[PBE] Si₃CGe₂ (No. 8), neutral Ge interstitial, 36 atoms/cell: maximum host-atom displacement = 0.987 Å
[vdW-DF-C09] NbSTe (R3m): computed bandgap energy = 0.00 eV